First-principles data

r2SCAN run on Mg₃Rh₃CuGa₂ (P6̄2m, No. 189) finished: 4p orbital population per Ga atom (occupied states) = 2.5, centre of gravity of the occupied Ga 4p states with respect to the Fermi energy = -3.55 eV
r²SCAN+U run on Ba₂BiPuO₆ (C2/m, No. 12) finished: 6d orbital population per Pu atom (occupied states) = 1.7, occupied Pu 6d band centre relative to the VBM = -3.40 eV, 5f orbital population per Pu atom (occupied states) = 4.7, occupied Pu 5f band centre relative to the VBM = -1.76 eV, 2p orbital population per O atom (occupied states) = 5.0, occupied O 2p band centre relative to the VBM = -2.46 eV
r²SCAN+rVV10 run on GdInCl₆ (C2, No. 5) finished: 5d orbital population per Gd atom (occupied states) = 1.6, 4f orbital population per Gd atom (occupied states) = 7.1, occupied Gd 4f band centre relative to the VBM = -3.05 eV, 5s orbital population per In atom (occupied states) = 0.8, occupied In 5s band centre relative to the VBM = -5.80 eV, 5p orbital population per In atom (occupied states) = 1.4
r2SCAN run on YRuCu (Cmcm, No. 63) finished: 4d orbital population per Y atom (occupied states) = 2.1, centre of gravity of the occupied Y 4d states with respect to the Fermi energy = -2.28 eV, 4d orbital population per Ru atom (occupied states) = 7.4, centre of gravity of the occupied Ru 4d states with respect to the Fermi energy = -2.28 eV, 3d orbital population per Cu atom (occupied states) = 9.6, centre of gravity of the occupied Cu 3d states with respect to the Fermi energy = -3.40 eV
r2SCAN run on Sr2CuZnGa2 (Ibam) finished: 3d orbital population per Cu atom (occupied states) = 9.7, centre of gravity of the occupied Cu 3d states with respect to the Fermi energy = -3.03 eV, 3d orbital population per Zn atom (occupied states) = 10, centre of gravity of the occupied Zn 3d states with respect to the Fermi energy = -7.40 eV, 4s orbital population per Ga atom (occupied states) = 1.6, centre of gravity of the occupied Ga 4s states with respect to the Fermi energy = -6.07 eV
r2SCAN run on BaZn2Sn2 (I4/mmm) finished: 5p orbital population per Ba atom (occupied states) = 6.0, centre of gravity of the occupied Ba 5p states with respect to the Fermi energy = -13.86 eV, 3d orbital population per Zn atom (occupied states) = 10, centre of gravity of the occupied Zn 3d states with respect to the Fermi energy = -7.55 eV, 5s orbital population per Sn atom (occupied states) = 1.7, centre of gravity of the occupied Sn 5s states with respect to the Fermi energy = -7.14 eV
r2SCAN run on Y₂Pd₃Si₅ (Ibam, No. 72) finished: 4d orbital population per Y atom (occupied states) = 2.2, centre of gravity of the occupied Y 4d states with respect to the Fermi energy = -3.02 eV, 4d orbital population per Pd atom (occupied states) = 9.2, centre of gravity of the occupied Pd 4d states with respect to the Fermi energy = -4.75 eV, 3p orbital population per Si atom (occupied states) = 2.9, centre of gravity of the occupied Si 3p states with respect to the Fermi energy = -4.21 eV
r²SCAN+U run on Ca₂Ni₃O₈ (C2/m, No. 12) finished: 3d orbital population per Ni atom (occupied states) = 7.9, occupied Ni 3d band centre relative to the VBM = -3.90 eV, 2p orbital population per O atom (occupied states) = 5.0, occupied O 2p band centre relative to the VBM = -2.77 eV
r2SCAN run on Ti₂FeAs (P2₁/m, No. 11) finished: 3d orbital population per Ti atom (occupied states) = 3.0, centre of gravity of the occupied Ti 3d states with respect to the Fermi energy = -1.78 eV, 3d orbital population per Fe atom (occupied states) = 6.8, centre of gravity of the occupied Fe 3d states with respect to the Fermi energy = -2.22 eV, 4s orbital population per As atom (occupied states) = 1.6, centre of gravity of the occupied As 4s states with respect to the Fermi energy = -12.19 eV
r2SCAN run on NbPd₃Pt₄ (I4/mmm, No. 139) finished: 4d orbital population per Nb atom (occupied states) = 3.9, centre of gravity of the occupied Nb 4d states with respect to the Fermi energy = -3.85 eV, 4d orbital population per Pd atom (occupied states) = 9.3, centre of gravity of the occupied Pd 4d states with respect to the Fermi energy = -2.90 eV, 5d orbital population per Pt atom (occupied states) = 8.9, centre of gravity of the occupied Pt 5d states with respect to the Fermi energy = -3.48 eV
r²SCAN+rVV10 run on MgNi₂Bi₄ (Cmcm, No. 63) finished: 3d orbital population per Ni atom (occupied states) = 9.0, centre of gravity of the occupied Ni 3d states with respect to the Fermi energy = -2.10 eV, 6s orbital population per Bi atom (occupied states) = 1.9, centre of gravity of the occupied Bi 6s states with respect to the Fermi energy = -11.07 eV, 6p orbital population per Bi atom (occupied states) = 3.4, centre of gravity of the occupied Bi 6p states with respect to the Fermi energy = -3.11 eV
r²SCAN+rVV10 run on Ba₆Sb₂N (Cmce, No. 64) finished: 5p orbital population per Ba atom (occupied states) = 6.0, centre of gravity of the occupied Ba 5p states with respect to the Fermi energy = -14.30 eV, 5s orbital population per Sb atom (occupied states) = 1.8, centre of gravity of the occupied Sb 5s states with respect to the Fermi energy = -8.84 eV, 5p orbital population per Sb atom (occupied states) = 4.8, centre of gravity of the occupied Sb 5p states with respect to the Fermi energy = -2.06 eV